[HSE06] YSeF in P63/mmc, (10-10) surface, 3.5 Å film: theoretical energy gap = 3.0 eV
[PBEsol] ordered Lu2Sn0.5Ge0.5Te in I-4 (remark: doubtful: the cell and its end members may not have kept one structure): energy of mixing ΔE_mix (reference states: Lu2GeTe and Lu2SnTe, both in space group I-42d) = 0.133 meV per atom
[SevenNet-l3i5 (machine-learned potential)] V-W-Mo-Ru compound VWMoRu in F-43m: lowest zone-center optical phonon frequency (negative if imaginary) = 34.78 cm-1
[r²SCAN+rVV10] ordered PtSSe0.75Te0.25 in P3m1, neutral interstitial hydrogen atom, 36-atom cell: electronic density of states near the Fermi level (within about 0.4 eV) = 0.229 states/eV per atom
[r2SCAN] B2 VRu in Pm-3m, (110) surface, 8.4 Å film: specific surface energy = 2.4 J m⁻²
[MACE-MPA-0 (machine-learned potential)] ordered PbSnS1.5Se0.5 in Pm, germanium at the tin position (next to 4 S and 2 Se), 1 in 8: energy of substitution = 0.5 eV
[HSE06] PbSi5Ge6 in P3m1, phosphorus at the germanium position (site 2 of 6), 1 in 18 (remark: doubtful: it includes the strain energy of another functional's geometry): energy of substitution = -0.2 eV
[r²SCAN+SOC] V-W compound V3W in Fm-3m, neutral vanadium on the tungsten site, 32-atom cell, W-rich: defect formation enthalpy ΔHf = 0.2 eV
[r²SCAN+SOC] Ru2Cu7PtAl4 in Amm2: electronic density of states near the Fermi level (within about 0.4 eV) = 0.615 states/eV per atom
[r²SCAN+D4] In2AlPSb2 in I-4m2, (100) surface, 4.4 Å film: specific surface energy = 0.6 J m⁻²
[GAM] KZnP in P63/mmc, (11-20) surface, 8.1 Å film (remark: doubtful: it includes the strain energy of another functional's geometry): specific surface energy = 0.4 J m⁻²
[r²SCAN+D3(BJ)+SOC] NbAg2 in P6/mmm: theoretical energy gap = 0.0 eV
[HSE06] V2Cr2GaSe8 (vanadium chromium gallium selenide) in Imm2, (110) surface, 15.1 Å film: total magnetic moment per atom = 0.7 μB/atom
[HSE06] Ag-Al compound Ag4Al3 in C2/m, (110) surface, 8.3 Å film: work function Φ = 4.2 eV
[HSE06] Ba-Ag-Cu compound Ba2AgCu in P21/m, (010) surface, 6.9 Å film: theoretical energy gap = 0.0 eV
[PBEsol] In-Ga-Bi compound In6GaBi2, film, in (001) orientation,, about 8 Å thick (on the ordered crystal's own axes), with Hg for the outermost In: work function Φ = 4.3 eV
[PBEsol+DMFT] BaNiO3 (barium nickel oxide) in P63mc: largest long-lived d-shell local moment in the paramagnetic state = 0.000 Bohr magnetons, maximum equal-time d-shell moment = 1.181 Bohr magnetons
[HSE06] PtBiSb (platinum bismuth antimonide) in P213, (001) surface, 9.9 Å film: work function Φ = 4.6 eV
[r2SCAN] KPbF2Br in Cmcm, (100) surface, 5.9 Å film: specific surface energy = 0.3 J m⁻²
[PBEsol] Sr2PdO3 (strontium palladium oxide) in Immm, (001) surface, 12.7 Å film: conduction band minimum below the vacuum level = 2.5 eV
[r²SCAN+rVV10] Cu2HgSnTe4 (copper mercury tin telluride) in I-42m, nickel at the tin position, 1 in 4: energy of substitution = 0.8 eV
[HISS] BiSbAs2 in R3m, Mg substituting for Sb, 1 in 7: electronic density of states near the Fermi level (within about 0.4 eV) = 0.111 states/eV per atom
[r2SCAN] AuCrTe2 in R-3m, (11-20) surface, 5.9 Å film: mean nearest-neighbour distance = 2.599 Å, film thickness t from the outermost nuclear positions = 4.018 Å, minimum interatomic distance = 2.517 Å
[PBEsol+SOC] SrCrF6 (strontium chromium fluoride) in R-3m, (11-20) surface, 3.6 Å film: total magnetic moment per atom = 0.2 μB/atom
[PBEsol] Ba2SrTiAl2O9 in P-3m1: energy of mixing ΔE_mix (reference states: Sr3TiAl2O9 and Ba3TiAl2O9, both in space group P-3m1) = 5.079 meV per atom
[PBEsol] Zr3V2Ag in P4/mmm: electronic density of states near the Fermi level (within about 0.4 eV) = 1.386 states/eV per atom, Hill shear modulus = 30.23 GPa, Young's modulus (Voigt–Reuss–Hill average) = 83.78 GPa, elastic constant C11 = 160.3 GPa, elastic constant C12 = 96.78 GPa, elastic constant C13 = 109.7 GPa
[SCAN+rVV10] Cu-Al compound Cu3Al4 in R3m, (11-20) surface, 6.8 Å film: work function Φ = 4.4 eV
[HSE06] Ge2Si9C in Cm: theoretical widest band gap in the vicinity of the Fermi level = 0.958 eV, theoretical E_LUMO − E_HOMO = 0.958 eV
[HSE12s] Li2TiN2 (lithium titanium nitride) in P-3m1, (11-20) surface, 4.6 Å film (remark: doubtful: it includes the strain energy of another functional's geometry): specific surface energy = 2.2 J m⁻²
[r2SCAN] CsCaSbBr6 in P312, (11-20) surface, 7.3 Å film: specific surface energy = 0.1 J m⁻²
[r2SCAN] Ti-Ni-Al-Bi compound Ti2Ni2AlBi in I-42d: ΔHf = -0.5 eV per atom
[HSE06] Rh-Co-Cu-Al compound RhCoCu2Al6 in P3m1, (11-20) surface, 4.1 Å film: work function Φ = 4.5 eV